Calculated properties

Q: What does TASK on r2SCAN geometries give for manganese-doped 4H-SiC (P6_3mc) containing 1.3×10²¹ cm⁻³ of substitutional Mn_Si (2.78% of that sublattice) (periodic array of neutral dopants, site beside 4 C (quasi-cubic), at the undoped r2SCAN lattice, site symmetry 3m, no spin-orbit coupling) (remark: not checked against measurements; another form is close in energy, and other methods may prefer it)?
A: The theoretical centre of the second-lowest majority-spin Mn d defect level in the gap relative to the valence-band edge is 1.53 eV, the theoretical bottom of the second-lowest majority-spin Mn d level in the gap (above the valence band edge) is 1.44 eV, the theoretical top of the second-lowest majority-spin Mn d level in the gap (above the valence band edge) is 1.64 eV, the filling of the second-lowest majority-spin Mn d level in the gap is 0.0 % and the share on Mn of the second-lowest majority-spin Mn d level in the gap is 45 %.

Q: What does RPBE on rescaled rev-vdW-DF2 geometries give for one sulfur atom incorporated on the cobalt sublattice of CoSi₂ at 1.9 Å below the Co/Si-terminated (110) face (remark: the same calculation in rev-vdW-DF2 missed its lab check on pure metals; metastable, as the impurity lies over 1 eV lower away from the site)?
A: The substitution energy with S referenced to gas-phase H₂S minus H₂ and Co to ferromagnetic bulk Co is 2.40 eV and the segregation energy ΔE_seg referenced to a like site 3.8 Å beneath the surface (negative values favour this site) is -0.04 eV.

Task: estimate the r2SCAN result for Ti diffusion along the coincidence interface of Ir(111) with Ti-terminated TiN(111) (matched at 16:13 surface cells, rotated by 13.9°, TiN strained by 0.8% and 0.8%) (remark: this method missed its lab check; an idealized interface).
Answer: energy of substitutional Ti above the most favourable Ti configuration there 0.00 eV

Task: estimate the HSE06 result for barium incorporated on the calcium sublattice (BaCa) in CaF₂ in Fm3̄m, #225 (with the pure elements as reservoirs) (remark: not checked against measurements).
Answer: defect formation energy at mid-gap 1.04 eV, most stable charge state with the Fermi level at midgap 0.00 e, defect formation energy ΔHD,q (q = 0, EF = EV) 1.04 eV and defect formation energy ΔHD,q (q = -1, EF = EV) 10.45 eV

Q: What does r2SCAN give for an O atom (bonded to 4 Zn; 3.84 Å from the defect) at interstitial H (charge +1; as a hydroxyl; nearest metals Zn at 2.2 Å, Zn at 2.4 Å, Zn at 2.6 Å, Zn at 2.7 Å and In at 2.8 Å) in amorphous In-Zn oxide (In:Zn = 1:5) (remark: not checked against measurements; a learned potential made the glass; without the cell's charged background, about 0.2 eV higher per unit of positive charge; with the core hole its sign may differ)?
A: The initial-state chemical shift of the O 1s binding energy from its mean in the defect-free film is -0.12 eV and the initial-state chemical shift of the O 1s XPS binding energy from the same atom's defect-free value is 0.06 eV.

Task: estimate the optB86b-vdW on r2SCAN geometries result for antimony diffusing by the vacancy mechanism in NbSi₂ in P6₂22, #180 (on Si's site, paired with a vacancy of Si) (remark: not checked against measurements).
Answer: solute–vacancy binding energy (positive = attractive) 0.63 eV

Q: What does a mean-field microkinetic model on rev-vdW-DF2 (worse than guessing on published processes) give for thermal ALD of Mo on Mo(111) from Mo(CO)6, then HCOOH (doses: 10 Pa for 2 s then 100 Pa for 10 s, with 5 s purges) (remark: this model missed its lab check; the model has no sink for the precursor's carbon, so any that stays limits growth; saturation is unsure, as dense layers rebuild the surface; self-limited growth, with solid C favoured; the precursor alone deposits more if its residues can form a compound)?
A: The net Mo loading per cycle at T = 100 °C is 2.1 atoms/nm².

Task: estimate the HISS result for P on Si's site with added H near the interface of HfO2/SiO2 on Si(001) (7.2 Å into the Si from interface 1, the upper (001) face of Si against SiO2) (remark: one site in one model; the passivant doesn't stay bonded at the defect; the same calculation in HSE06 missed its lab check).
Answer: +2/0 trap level above the silicon valence band edge 0.51 eV

Q: What does HSE06 give for titanium incorporated on the antimony sublattice (TiSb) in BiSbTe₃ in P2/m, #10 (an ordered alloy)?
A: The minimum Ti–Te interatomic distance in charge state +1 is 2.78 angstrom, the displacement of Ti from the lattice site in charge state +1 is 0.20 angstrom, the minimum Ti–Te interatomic distance in charge state 0 is 2.87 angstrom and the displacement of Ti from the lattice site in charge state 0 is 0.19 angstrom.

Task: estimate the RPBE//rev-vdW-DF2 result for the elementary step ZrBr₄(ads) + SiH₃(ads) → ZrBr₃(ads) + SiH₃Br(ads) on Si-terminated ZrSi₂(021) (c < a < b axis setting) (remark: the saddle is only one stage's, and another may be higher; a lower path, on which other bonds change too, may exist; the barrier may be too low, as DFT didn't follow the whole path; DFT didn't follow the whole path).
Answer: energy barrier measured from the isolated adsorbed reactants 1.29 eV

Q: What does RPBE on r2SCAN geometries give for Cr replacing Hf at the I2 fault, (0001) plane, in Hf in P6₃/mmc, #194 (remark: not checked against measurements)?
A: The segregation energy at the site closest to the fault plane (negative = bound) is -0.038 eV and the segregation energy at the lowest-energy site near the fault (negative = bound) is -0.097 eV.

Task: estimate the HSE06 on r2SCAN geometries result for an O atom (bonded to 3 In and 1 Zn; 3.74 Å from the defect) at an O vacancy (charge 0; the missing O was bonded to 4 In; nearest metals In at 1.7 Å, In at 2.4 Å, In at 2.5 Å, In at 2.8 Å and Zn at 3.7 Å) in amorphous oxide of In and Zn in the atomic ratio 2:1 (remark: such values missed their lab check; a learned potential made the glass; includes a lasting rearrangement of the glass).
Answer: ¹⁷O NMR quadrupolar coupling parameter C_Q -1.95 MHz

Q: What does r2SCAN give for an O atom (bonded to 1 In and 2 Ga at 1.83 to 2.34 Å) in amorphous oxide of In and Ga in the atomic ratio 1:5 (defect-free, quenched sample 3) (remark: such values missed their lab check; a learned potential made the glass)?
A: The ¹⁷O NMR quadrupolar coupling parameter C_Q is 5.69 MHz and the electric field gradient asymmetry parameter is 0.63.

Q: What does HSE06 on r2SCAN+rVV10 geometries give for AlN, layered hexagonal, buckling suppressed by constraint, cation-site dopants Zn (16.7%) and Ti (16.7%) (clamped to the wurtzite phase's (0001) plane at -1% biaxial strain, one quasi-random Al32Zn8Ti8N48 cell) (remark: this method missed its lab check)?
A: The theoretical energy gap (counting any defect levels) is 1.64 eV.

Task: estimate the HSE06 on r2SCAN geometries result for an O atom (neighbours Zn at 1.98 Å (which has 4 O), Zn at 2.03 Å (4 O), In at 2.10 Å (3 O), In at 2.17 Å (4 O); 2.88 Å from the defect) at an O vacancy holding one H (charge 0; as H on metal; the missing O was bonded to 2 In and 1 Zn; nearest metals Zn at 1.8 Å, In at 1.8 Å, In at 3.3 Å, Ga at 3.5 Å and In at 3.5 Å) in amorphous In-Ga-Zn oxide (In:Ga:Zn = 4:2:3) (remark: not checked against measurements; a learned potential made the glass; it may ionize in a larger cell; this form is never the stable one in HSE06).
Answer: ¹⁷O isotropic hfcc -79.0 MHz, principal value of A(¹⁷O) with the smallest magnitude -65.0 MHz, intermediate-magnitude principal component of the oxygen-17 hyperfine interaction -65.0 MHz and ¹⁷O HFC tensor principal value of greatest magnitude -105 MHz

Task: estimate the BEEF-vdW on rescaled rev-vdW-DF2 geometries result for one iridium atom incorporated on the aluminum sublattice of RhAl at 4.3 Å below the Al/Rh-terminated (110) face (remark: the same calculation in rev-vdW-DF2 missed its lab check on pure metals).
Answer: Ir-for-Al substitution energy vs. solid iridium and aluminum 3.52 eV

Q: What does PBEsol on r2SCAN geometries give for scandium diffusing by the vacancy mechanism in IrAl in Pm3̄m, #221 (on Al's site, paired with a vacancy of Al) (remark: the same calculation in r2SCAN missed its lab check)?
A: The Q at fixed vacancy concentration is 3.09 eV.

Q: What does LAK on r2SCAN geometries give for an O atom (bonded to 4 In; 3.99 Å from the defect) at interstitial H (charge +1; as a hydroxyl; nearest metals Zn at 2.2 Å, In at 2.6 Å, In at 2.7 Å, In at 2.7 Å and In at 2.9 Å) in amorphous In-Zn oxide (In:Zn = 1:1) (remark: such values missed their lab check; a learned potential made the glass)?
A: The ¹⁷O NMR quadrupolar coupling parameter C_Q is 2.62 MHz.

Task: estimate the r2SCAN+rVV10 result for HCOOH adsorbed on bare wurtzite ZnO(10-10) (coverage 0.75 per nm², intact) (remark: at best metastable, as a reacted form is lower in r2SCAN+rVV10).
Answer: slab deformation energy 1.12 eV, E(adsorbate in adsorbed geometry) − E(relaxed free adsorbate) 1.63 eV, E_int between the deformed adsorbate and surface -3.87 eV, nonlocal vdW term of the adsorption energy -0.25 eV, ΔE_ZPE on adsorption 0.07 eV and highest harmonic vibrational frequency of the adsorbate 3517 cm-1

Task: estimate the r2SCAN molecular dynamics result for the recoil ejection of OH from the surface of hydroxylated m-HfO₂(1̄11) slab, 2.3 OH nm⁻² terminal and 2.3 OH nm⁻² bridging (kick along the outward normal to the group OH as a whole, which has 2 O-Hf bonds to the surface and whose O lies 1.22 Å below the highest atom, 1.31 nm² cell at 0 K) (remark: not checked against measurements; the threshold for a recoil of one of its atoms alone could be quite different).
Answer: recoil ejection threshold 7.78 eV and Eth(recoil)/E_removal(frozen atoms) 1.15

Task: estimate the r2SCAN+rVV10 result for W(NtBu)2(NMe2)2 adsorbed on bare TiN(111), ending in Ti (coverage 0.68 per nm², intact) (remark: partly dissociated, with a bond stretched by over 18%; may include a change of the slab's magnetic state; the slab's magnetism is unchecked; the slab's magnetism is probably much exaggerated; at best metastable, as a reacted form is lower in r2SCAN+rVV10).
Answer: largest C-H bond length change upon adsorption 0.038 angstrom

Q: What does r2SCAN on HSE06 geometries give for W on Sn's site in rutile SnO2 in P42/mnm (charge +1, spin 1/2, about D2h symmetry) (remark: sensitive to the k-mesh)?
A: The integrated spin density summed over all O sites is 0.19 electrons, the integrated spin density summed over all Sn sites is 0.08 electrons and the integrated spin density summed over all W sites is 0.73 electrons.

Task: estimate the r2SCAN-D4/SMD//B3LYP-D4 result for the aqueous cleavage of the Si-N bond of Si(SiH3)3-NHSiH3 (a cluster model of silicon-rich nitride) by F⁻ (3 further explicit waters, etchant at 1 mol/L, associative path) (remark: this method missed its lab check; the change with temperature is unreliable; the vibrations don't confirm a saddle; ωB97M-V's Si-N barriers are far below those from measured etch rates).
Answer: log10 of the per-bond transition state theory rate in s⁻¹ at 80 °C in 1 M etchant 0.4

Task: estimate the result of a mean-field microkinetic model on optB88-vdW//rev-vdW-DF2 (worse than guessing on published processes) for thermal ALD of Ti5Si3 on Si/Ti-terminated Ti5Si3(0001) from TiCpCl3, then SiHCl3, then H2 (doses: 10 Pa for 2 s then 100 Pa for 10 s then 100 Pa for 10 s, with 5 s purges) (remark: this model missed its lab check; the model has no sink for the precursor's carbon, so any that stays limits growth; some by-products' volatility is assumed; etching, with solid C favoured; that may be false, as this functional puts deposition too far uphill; the amount may depend on the film's assumed reach).
Answer: net Si loading per cycle at T = 400 °C -5.6 atoms/nm² and net Ti loading per cycle at T = 400 °C -9.4 atoms/nm²

Task: estimate the RPBE//rev-vdW-DF2 result for C₆H₆* → CHCHCHCHCHCH* over the Pt(111) slab (remark: not checked against measurements).
Answer: energy change of the surface reaction, each species adsorbed on its own 1.03 eV

Task: estimate the PBEsol on HSE06 geometries result for the beryllium-beryllium pair (BeGa–BeGa) in GaN (charge -1, spin 1/2, about Cs symmetry, nucleus: Ga with 4 N at 1.93 to 1.98 Å, 2.88 Å from the atom with the most spin).
Answer: ⁶⁹Ga quadrupole coupling constant -10.5 MHz and spin-up minus spin-down electron count in the atom's Voronoi cell -0.002 electrons

Q: What does rev-vdW-DF2 give for a 6L WS₂ stack with AbA BcB CaC BcB AbA BcB stacking (sites lettered from the bottom, anions in capitals) (remark: not checked against measurements)?
A: The difference in mean electrostatic potential at the atomic sites (layer 2 minus layer 1, counted from the bottom) is -52.2 mV, the difference in mean electrostatic potential at the atomic sites (layer 3 minus layer 2, counted from the bottom) is -60.1 mV, the difference in mean electrostatic potential at the atomic sites (layer 4 minus layer 3, counted from the bottom) is 60.2 mV, the difference in mean electrostatic potential at the atomic sites (layer 5 minus layer 4, counted from the bottom) is 60.6 mV and the difference in mean electrostatic potential at the atomic sites (layer 6 minus layer 5, counted from the bottom) is -68.4 mV.

Task: estimate the RPBE on r2SCAN geometries result for the oxygen recoil atom in InGaZnO₄ (layered, Ga/Zn-ordered structure, axes b < a < c, bonded to 3 In and 1 Zn, 182-atom cell at 0 K, kicked along [0.54 -0.85 1], 38° from pointing at a bonded neighbour, on a line that passes 0.7 Å from the O atom 4.7 Å ahead, one trajectory after a recoil of 18.8 eV) (remark: not checked against measurements).
Answer: stored energy E_stored of the displacement damage after structural relaxation 6.10 eV

Q: What does RPBE on rescaled r2SCAN geometries give for one C atom captured by the Al monovacancy in Ru₂Al₃ in I4/mmm, #139 (the lowest of the inequivalent Al sites, C next to 4 Ru and 1 Al, including the vacancy's formation, C taken from diamond, removed Al referred to the pure element) (remark: not checked against measurements)?
A: The solution energy without ZPE correction is 2.46 eV.

Q: What does rev-vdW-DF2 give for an antiparallel bilayer of Bi2SeTe2 sliding from AbCaB CbAcB to AbCaB AcBaC stacking (sites lettered from the bottom, anions in capitals) (remark: not checked against measurements; sensitive to the choice of valence shells)?
A: The Frenkel-Kontorova shear soliton energy is 0.872 eV/nm, the tensile DW energy (FK model) is 1.421 eV/nm and the domain wall width w_tensile (FK model) is 5.48 nm.

Task: estimate the RPBE//rev-vdW-DF2 result for the elementary step cod* + O* → cyclo[CH₂CH₂CHCHCH₂CHCHCH]* + OH* on the Ir(100) surface (cod: 1,5-cyclooctadiene) (remark: not checked against measurements).
Answer: energy change of the surface reaction, each species adsorbed on its own -0.65 eV

Task: estimate the TASK on r2SCAN geometries result for hexagonal InN (P63mc) with C substituting for 6.25% of the In atoms (2.0×10²¹ cm⁻³) (periodic array of neutral dopants, at the undoped r2SCAN lattice, site symmetry m, no spin-orbit coupling) (remark: the same calculation in HSE06 missed its lab check; the host is distorted throughout the cell).
Answer: theoretical change in Eg with doping (host-like valence edge to host-like conduction edge) -0.146 eV